DFT-PBEsol gives a Hf₆C₅(110) slab (C2/m) (slab thickness = 4.7 Å) an E_surf of 3.0 J/m².

PET-MAD-S 1.6+D3(BJ) (machine-learned potential) gives an ordered Zr₀.₅Ti₀.₅O₂(100) slab (I4̄m2) (slab thickness = 3.9 Å) an E_surf of 0.9 J/m².

SevenNet-0 (machine-learned potential) predicts that an ilmenite-type CoTiO₃(0001) slab (slab thickness = 9.2 Å) has an E_surf of 0.6 J/m².

r2SCAN+rVV10 predicts that a FeCoB₂(010) slab (Amm2) (slab thickness = 4.3 Å) (remark: doubtful: it includes the strain energy of another functional's geometry) has an E_surf of 3.4 J/m².